{"compound": "ordered Zr0.5Ti0.5B2", "space_group": "No. 191", "method": "PBEsol+DMFT", "largest lasting moment of a d shell in the paramagnet [μB]": 0.000, "largest instantaneous moment of a d shell [μB]": 1.545, "mass enhancement of the quasiparticles": 1.051}
{"compound": "Ir3Ni2", "space_group": "No. 12", "method": "HISS", "calculated band gap [eV]": 0.00}
{"compound": "BiCu2Sn4", "space_group": "No. 166", "method": "rVV10", "remark": "doubtful", "density of states within about 0.2 eV of the Fermi level [states/eV per atom]": 0.447}
{"compound": "Mg3Sc2", "space_group": "R-3m", "method": "r2SCAN+SOC", "density of states within about 0.2 eV of the Fermi level [states/eV per atom]": 1.088}